| crystal | system | functional | remark | result |
|---|---|---|---|---|
| gas-phase reaction AlH2(OtBu) → AlH2(OH) + Me2C=CH2 | - | PBE0-D3(BJ) | not checked against measurements | single-step enthalpy barrier at 298 K 241.2 kJ mol⁻¹; activation entropy ΔS‡ at T = 298 K and p = 1 bar for a single step 13 J/(mol K) |
| gas-phase reaction P(tBu)3 → PH(tBu)2 + Me2C=CH2 | - | ωB97M(2)//PBE0-D3(BJ) | not checked against measurements | single-step enthalpy barrier at 298 K 284.0 kJ mol⁻¹ |
| gas-phase reaction GaEt3 + NH3 → GaEt2(NH2) + C2H6 | - | CCSD(T)//PBE0-D3(BJ) | not checked against measurements; the barrier from the reactants' complex may be much higher | one-step enthalpic barrier at 298 K, measured from the isolated reactants 68.1 kJ mol⁻¹ |
| the gas-phase reaction Si2H6 → SiH(SiH3) + H2 | - | ωB97M(2)//PBE0-D3(BJ) | the same calculation in ωB97M-V missed its lab check; the saddle lies below the separated products | single-step enthalpy barrier at 298 K 217.2 kJ mol⁻¹ |
| the gas-phase reaction Si(nPr)(OMe)3 → SiH(nPr)(OMe)2 + HCHO | - | ωB97M-V//PBE0-D3(BJ) | not checked against measurements | single-step enthalpy barrier at 298 K 300.8 kJ mol⁻¹; one-step free-energy barrier, ΔG‡, at T = 298 K and p = 1 bar 309 kJ mol⁻¹; one-step free-energy barrier, ΔG‡, at T = 500 K and p = 1 bar 312 kJ mol⁻¹; one-step free-energy barrier, ΔG‡, at T = 700 K and p = 1 bar 314 kJ mol⁻¹ |
| gas-phase reaction SeH(OH) → Se + H2O | - | r²SCAN-D4//PBE0-D3(BJ) | not checked against measurements; the products need a change of spin | single-step enthalpy barrier at 298 K 167.2 kJ mol⁻¹ |
| TaBr5 + HCOOH → Ta(HCOO)Br4 + HBr (gas-phase protonolysis) | - | PW6B95-D3(BJ)//ωB97X-D3(BJ) | the same calculation in ωB97M-V missed its lab check on activation energies | Δ‡H at 298 K (singlet PES, referenced to separated reactants) -2.0 kJ mol⁻¹ |
| gas-phase reaction MoO2(acac)2 + NH3 → MoO2(NH2)(acac) + Hacac | acac: acetylacetonato | PBE0-D3(BJ)//ωB97M-V | not checked against measurements; the saddle lies below the separated products; the barrier from the reactants' complex may be much higher | one-step enthalpic barrier at 298 K, measured from the isolated reactants 17.1 kJ mol⁻¹ |
| gas-phase reaction Ni(Me-amd)2 → NiH(Me-amd) + CH3NC(CH3)NCH2 | Me-amd: N,N'-dimethylacetamidinate | ωB97M(2)//ωB97M-V | the same calculation in ωB97M-V missed its lab check on main-group barriers; the saddle lies below the separated products; a bond opens before this saddle, over an unknown barrier; the products need a change of spin | single-step activation enthalpy at 298 K 115.5 kJ mol⁻¹ |
| gas-phase reaction Hf(CH3O)3Cp + SiH(NH2)3 → HfH(CH3O)3 + Si(NH2)3(cyclo[CHCHCHCHCH]) | second reactant: a molecular model of a hydride on nitride; surface modeled: silicon nitride | r²SCAN-D4//ωB97X-D3(BJ) | not checked against measurements; the saddle lies below the separated products; another of the model's groups binds in the highest saddle, which may lie too low | Δ‡H at 298 K (singlet PES, referenced to separated reactants) 89.6 kJ mol⁻¹ |
| the gas-phase oxidative addition Ru(PhEt) + H2O → RuH(PhEt)(OH) | PhEt: ethylbenzene | r²SCAN-D4//ωB97X-D3(BJ) (ωB97X-V for some structures) | the same calculation in ωB97M-V missed its lab check on activation energies | H(TS) − H(separated reactants) at 298 K on the triplet (S = 1) surface -4.4 kJ mol⁻¹ |
| the gas-phase reaction CH3CH2OH + Si(OH)3(Si(OH)3) → SiH(OH)3 + Si(OH)3(OCH2CH3) | second reactant: a molecular model of an oxygen vacancy, which is an Si-Si bond; surface modeled: silica | r²SCAN-D4//ωB97X-D3(BJ) | not checked against measurements | Δ‡H at 298 K (singlet PES, referenced to separated reactants) 87.5 kJ mol⁻¹ |
| the gas-phase reaction P(OEt)3 + NH3 → P(NH2)(OEt)2 + EtOH | - | PBE0-D3(BJ) | not checked against measurements; the barrier from the reactants' complex may be much higher | one-step enthalpic barrier at 298 K, measured from the isolated reactants 196.1 kJ mol⁻¹; ΔS‡ (298 K, 1 bar), one step, relative to separated reactants -163 J/(mol K) |
| gas-phase reaction SiCl3(CH2CH2CH3) + Si(OCH3)(OSiH3)3 → Si(OSiH3)3(OSiCl2(CH2CH2CH3)) + CH3Cl | second reactant: a molecular model of a methoxy group; surface modeled: silica | PW6B95-D3(BJ)//ωB97X-D3(BJ) | not checked against measurements | Δ‡H at 298 K (singlet PES, referenced to separated reactants) 209.3 kJ mol⁻¹ |
| gas-phase protolysis Ru(EtCp)2 + HCl → Ru(EtCp)Cl + EtCpH | EtCpH: 1-ethylcyclopentadiene | ωB97M-V//ωB97X-D3(BJ) | this method missed its lab check on activation energies; the saddle lies below the separated products | Δ‡H at 298 K (singlet PES, referenced to separated reactants) 134.1 kJ mol⁻¹ |
| gas-phase reaction TiI4 + H2O → TiI3(OH) + HI | - | PBE0-D3(BJ) | not checked against measurements; the barrier from the reactants' complex may be much higher | one-step enthalpic barrier at 298 K, measured from the isolated reactants 37.8 kJ mol⁻¹; ΔS‡ (298 K, 1 bar), one step, relative to separated reactants -120 J/(mol K) |
| gas-phase reaction TiCp(NMe2)3 + H2O → TiCp(NMe2)2(OH) + HNMe2 | - | ωB97M-V//PBE0-D3(BJ) | not checked against measurements; the barrier from the reactants' complex may be much higher | one-step enthalpic barrier at 298 K, measured from the isolated reactants 24.1 kJ mol⁻¹; one-step free-energy barrier at T = 298 K and p = 1 bar, measured from the isolated reactants 78 kJ mol⁻¹; one-step free-energy barrier at T = 500 K and p = 1 bar, measured from the isolated reactants 113 kJ mol⁻¹; one-step free-energy barrier at T = 700 K and p = 1 bar, measured from the isolated reactants 147 kJ mol⁻¹ |
| gas-phase reaction VI4 + H2O → VI3(OH) + HI | - | CCSD(T)//PBE0-D3(BJ) | not checked against measurements; the program warned about an electronic state; the barrier from the reactants' complex may be much higher | one-step enthalpic barrier at 298 K, measured from the isolated reactants 48.5 kJ mol⁻¹ |
| gas-phase reaction SiCl(CH3)3 + Si(O)(OSiH3)3 → SiCl(CH2)(CH3)2 + Si(OH)(OSiH3)3 | second reactant: a molecular model of a non-bridging oxygen, which is an Si-O radical; surface modeled: silica | ωB97M-V//ωB97X-D3(BJ) | not checked against measurements | Δ‡H at 298 K (doublet PES, referenced to separated reactants) -16.3 kJ mol⁻¹ |
| Al(CH3)2Cl + N2H4 → Al(NH2NH)(CH3)Cl + CH4 (gas-phase protonolysis) | - | CCSD(T)//ωB97X-D3(BJ) | the same calculation in ωB97M-V missed its lab check on activation energies | Δ‡H at 298 K (singlet PES, referenced to separated reactants) 17.4 kJ mol⁻¹ |
| gas-phase reaction V(NMe2)4 + NH3 → V(NH2)(NMe2)3 + HNMe2 | - | r²SCAN-D4//PBE0-D3(BJ) | not checked against measurements; the barrier from the reactants' complex may be much higher | one-step enthalpic barrier at 298 K, measured from the isolated reactants 60.2 kJ mol⁻¹ |
| gas-phase reaction Ta(iBu)Cl4 → TaHCl4 + Me2C=CH2 | - | CCSD(T)//PBE0-D3(BJ) | not checked against measurements; the saddle lies below the separated products | single-step enthalpy barrier at 298 K 82.9 kJ mol⁻¹ |
| the gas-phase silylation MoO2F2 + SiHCl3 → MoO2(SiCl3)F + HF | - | ωB97M-V//ωB97X-D3(BJ) | not checked against measurements | Δ‡H at 298 K (singlet PES, referenced to separated reactants) 187.2 kJ mol⁻¹ |
| gas-phase reaction Ni(EtCp)2 → Ni(EtCp)(CH3) + cyclo[C(CH2)CHCHCHCH] | - | ωB97M-V//PBE0-D3(BJ) | this method missed its lab check on main-group barriers; a bond opens before this saddle, over an unknown barrier | single-step activation enthalpy at 298 K 283.4 kJ mol⁻¹ |